Computed values

| formula | space group | case | functional | remark | theoretical energy gap [eV] |
|---|---|---|---|---|---|
| cubic Zn4Si | Im-3m | - | HSE06 | - | 0.00 |
| tetragonal PbZnP2 | P-4m2 | with the lattice vectors of ZnSnP2 | LC-ωPBE | doubtful | 4.61 |